First-principles data

| crystal | space group | functional | remark | result |
|---|---|---|---|---|
| CoFe$_{3}$Mn$_{2}$Sc$_{2}$C$_{2}$ | Fmmm, No. 69 | DFT-PBEsol | - | excess enthalpy over a mechanical mixture of P4/mmm ScMnCo$_{2}$C and P4/mmm ScMnFe$_{2}$C -3.670 meV atom⁻¹; Hill-averaged shear modulus G$_{H}$ 105.4 GPa; Young's modulus (Voigt–Reuss–Hill average) 269.5 GPa; maximum zone-centre vibrational frequency of the computational cell 731.6 cm^-1; Voigt-Reuss-Hill Poisson ratio ν$_{VRH}$ 0.279; longitudinal wave velocity of the polycrystalline aggregate 7.089 km s⁻¹ |
| CoFeMnScC | Pmmm, No. 47 | HSE12 | doubtful: it includes the strain energy of another functional's geometry | excess enthalpy over a mechanical mixture of P4/mmm ScMnCo$_{2}$C and P4/mmm ScMnFe$_{2}$C 53.27 meV atom⁻¹ |